Si₂H₆ on Cl-precovered Mo(110) (5.3 Cl/nm²), 1.12 nm² cell
functional: rev-vdW-DF2
remark: an adsorbate has partly split; it may split as it lands
shortest adsorbate-to-substrate Si–Mo bond distance: 2.50 Å
shortest adsorbate-to-substrate H–Mo bond distance: 1.85 Å
longest silicon-hydrogen bond length in the adsorbate: 1.73 Å
Si–Si bond length in the adsorbate: 2.85 Å